Simulation summary

MnAgAl$_{2}$ (space group P4/mmm), (110) facet, 9.8-Å-thick slab by LDA => total magnetic moment per atom 0.62 Bohr magnetons per atom